Simulation summary

## intermetallic Sr$_{2}$PdAl$_{6}$ (P-3m1, #164)
r²SCAN results
400–700 nm absorption cross section per volume of a sphere in water in the small-particle limit: 16 μm²/μm³
700–1350 nm absorption cross section per volume of a sphere in water in the small-particle limit: 4.5 μm²/μm³

## W2Ni5Ir2 (P-1)
r²SCAN results
400–700 nm absorption cross section per volume of a sphere in water in the small-particle limit: 8.7 μm²/μm³
700–1350 nm absorption cross section per volume of a sphere in water in the small-particle limit: 3.4 μm²/μm³

## intermetallic Ba$_{2}$AuIn$_{3}$Al$_{4}$ (P-4m2, #115)
r²SCAN results
400–700 nm absorption cross section per volume of a sphere in water in the small-particle limit: 13 μm²/μm³
700–1350 nm absorption cross section per volume of a sphere in water in the small-particle limit: 6.0 μm²/μm³

## intermetallic Ag$_{2}$In (I4/mmm, #139)
r²SCAN results
400–700 nm absorption cross section per volume of a sphere in water in the small-particle limit: 15 μm²/μm³
700–1350 nm absorption cross section per volume of a sphere in water in the small-particle limit: 2.5 μm²/μm³

## barium lanthanum silver oxide (Ba$_{2}$LaAg$_{3}$O$_{6}$) (P4/mmm, #123)
r²SCAN results
400–700 nm absorption cross section per volume of a sphere in water in the small-particle limit: 5.8 μm²/μm³
700–1350 nm absorption cross section per volume of a sphere in water in the small-particle limit: 22 μm²/μm³

## TiFeCo2 (P4/mmm)
r²SCAN results
400–700 nm absorption cross section per volume of a sphere in water in the small-particle limit: 9.0 μm²/μm³
700–1350 nm absorption cross section per volume of a sphere in water in the small-particle limit: 4.1 μm²/μm³

## Ca5Ag2Sn (I4/mcm)
r²SCAN results
400–700 nm absorption cross section per volume of a sphere in water in the small-particle limit: 35 μm²/μm³
700–1350 nm absorption cross section per volume of a sphere in water in the small-particle limit: 8.0 μm²/μm³

## SrLa4Pt4 (I4/m)
r²SCAN results
400–700 nm absorption cross section per volume of a sphere in water in the small-particle limit: 26 μm²/μm³
700–1350 nm absorption cross section per volume of a sphere in water in the small-particle limit: 5.3 μm²/μm³

## calcium lanthanum gallium oxide (Ca$_{2}$LaGaO) (P4/mmm, #123)
r²SCAN results
400–700 nm absorption cross section per volume of a sphere in water in the small-particle limit: 20 μm²/μm³
700–1350 nm absorption cross section per volume of a sphere in water in the small-particle limit: 5.6 μm²/μm³

## Mn2NiN (P63/mmc)
r²SCAN results
400–700 nm absorption cross section per volume of a sphere in water in the small-particle limit: 16 μm²/μm³
700–1350 nm absorption cross section per volume of a sphere in water in the small-particle limit: 5.2 μm²/μm³

## LaGaAl2 (Ama2)
r²SCAN results
400–700 nm absorption cross section per volume of a sphere in water in the small-particle limit: 13 μm²/μm³
700–1350 nm absorption cross section per volume of a sphere in water in the small-particle limit: 3.4 μm²/μm³

## intermetallic HfZrAuIn (P4mm, #99)
r²SCAN results
400–700 nm absorption cross section per volume of a sphere in water in the small-particle limit: 18 μm²/μm³
700–1350 nm absorption cross section per volume of a sphere in water in the small-particle limit: 5.8 μm²/μm³

## intermetallic TiPd$_{6}$Au$_{5}$ (Cmmm, #65)
r²SCAN results
400–700 nm absorption cross section per volume of a sphere in water in the small-particle limit: 13 μm²/μm³
700–1350 nm absorption cross section per volume of a sphere in water in the small-particle limit: 3.5 μm²/μm³

## lithium tin bromide (LiSn$_{2}$Br$_{6}$) (Pnnm, #58)
r2SCAN+rVV10 results
400–700 nm absorption cross section per volume of a sphere in water in the small-particle limit: 2.6 μm²/μm³
700–1350 nm absorption cross section per volume of a sphere in water in the small-particle limit: 2.8 μm²/μm³

## zinc antimonide (Zn$_{6}$Sb) (P4/mmm, #123)
r²SCAN results
400–700 nm absorption cross section per volume of a sphere in water in the small-particle limit: 11 μm²/μm³
700–1350 nm absorption cross section per volume of a sphere in water in the small-particle limit: 2.0 μm²/μm³

## intermetallic Ca$_{2}$RhZn$_{2}$ (Immm, #71)
r²SCAN results
400–700 nm absorption cross section per volume of a sphere in water in the small-particle limit: 22 μm²/μm³
700–1350 nm absorption cross section per volume of a sphere in water in the small-particle limit: 6.7 μm²/μm³

## rubidium lead molybdenum oxide (RbPbMoO$_{5}$) (C2/c, #15)
r²SCAN results
400–700 nm absorption cross section per volume of a sphere in water in the small-particle limit: 4.1 μm²/μm³
700–1350 nm absorption cross section per volume of a sphere in water in the small-particle limit: 18 μm²/μm³

## intermetallic Y$_{2}$ScPd$_{2}$ (P4/mbm, #127)
r²SCAN results
400–700 nm absorption cross section per volume of a sphere in water in the small-particle limit: 24 μm²/μm³
700–1350 nm absorption cross section per volume of a sphere in water in the small-particle limit: 5.5 μm²/μm³

## intermetallic Y$_{6}$Rh$_{5}$In (Immm, #71)
r²SCAN results
400–700 nm absorption cross section per volume of a sphere in water in the small-particle limit: 23 μm²/μm³
700–1350 nm absorption cross section per volume of a sphere in water in the small-particle limit: 6.9 μm²/μm³

## strontium cobalt scandium oxide (Sr$_{2}$CoScO$_{6}$) (C2/m, #12)
r2SCAN+U results
400–700 nm absorption cross section per volume of a sphere in water in the small-particle limit: 15 μm²/μm³
700–1350 nm absorption cross section per volume of a sphere in water in the small-particle limit: 5.8 μm²/μm³

## intermetallic La$_{2}$YRh$_{2}$ (P4/mbm, #127)
r²SCAN results
400–700 nm absorption cross section per volume of a sphere in water in the small-particle limit: 11 μm²/μm³
700–1350 nm absorption cross section per volume of a sphere in water in the small-particle limit: 4.2 μm²/μm³

## La2Ni4Ga3Ge (P-4m2)
r²SCAN results
400–700 nm absorption cross section per volume of a sphere in water in the small-particle limit: 22 μm²/μm³
700–1350 nm absorption cross section per volume of a sphere in water in the small-particle limit: 5.8 μm²/μm³

## intermetallic ZrIn$_{2}$ (Cmmm, #65)
r²SCAN results
400–700 nm absorption cross section per volume of a sphere in water in the small-particle limit: 12 μm²/μm³
700–1350 nm absorption cross section per volume of a sphere in water in the small-particle limit: 4.8 μm²/μm³

## intermetallic CaNi$_{2}$RhGa$_{4}$ (R-3m, #166)
r²SCAN results
400–700 nm absorption cross section per volume of a sphere in water in the small-particle limit: 22 μm²/μm³
700–1350 nm absorption cross section per volume of a sphere in water in the small-particle limit: 5.3 μm²/μm³

## intermetallic CuAgZn$_{2}$ (P4/mmm, #123)
r²SCAN results
400–700 nm absorption cross section per volume of a sphere in water in the small-particle limit: 24 μm²/μm³
700–1350 nm absorption cross section per volume of a sphere in water in the small-particle limit: 0.81 μm²/μm³

## intermetallic Hf$_{5}$Rh$_{2}$In$_{4}$ (Pbam, #55)
r²SCAN results
400–700 nm absorption cross section per volume of a sphere in water in the small-particle limit: 13 μm²/μm³
700–1350 nm absorption cross section per volume of a sphere in water in the small-particle limit: 4.3 μm²/μm³

## Ba3Mg2In4 (C2/m)
r²SCAN results
400–700 nm absorption cross section per volume of a sphere in water in the small-particle limit: 20 μm²/μm³
700–1350 nm absorption cross section per volume of a sphere in water in the small-particle limit: 6.5 μm²/μm³

## SrTiRh (P4/nmm)
r²SCAN results
400–700 nm absorption cross section per volume of a sphere in water in the small-particle limit: 19 μm²/μm³
700–1350 nm absorption cross section per volume of a sphere in water in the small-particle limit: 6.2 μm²/μm³

## intermetallic IrSn$_{4}$ (Ccce, #68)
r²SCAN results
400–700 nm absorption cross section per volume of a sphere in water in the small-particle limit: 10 μm²/μm³
700–1350 nm absorption cross section per volume of a sphere in water in the small-particle limit: 4.2 μm²/μm³

## intermetallic RhZn$_{5}$ (Cmmm, #65)
r²SCAN results
400–700 nm absorption cross section per volume of a sphere in water in the small-particle limit: 16 μm²/μm³
700–1350 nm absorption cross section per volume of a sphere in water in the small-particle limit: 4.3 μm²/μm³

## Sr2Ir4ZnSn3 (P-4m2)
r²SCAN results
400–700 nm absorption cross section per volume of a sphere in water in the small-particle limit: 20 μm²/μm³
700–1350 nm absorption cross section per volume of a sphere in water in the small-particle limit: 5.3 μm²/μm³

## cesium ytterbium selenide (CsYbSe$_{2}$) (P6$_{3}$/mmc, #194)
r2SCAN+rVV10 results
400–700 nm absorption cross section per volume of a sphere in water in the small-particle limit: 2.5 μm²/μm³
700–1350 nm absorption cross section per volume of a sphere in water in the small-particle limit: 5.3 μm²/μm³